First-principles data

According to r2SCAN+rVV10, a (10-12)-oriented surface of Na2O2 (sodium peroxide) (space group P-62m, No. 189) (remark: may be polar) has a γ_surf of 0.91 J/m².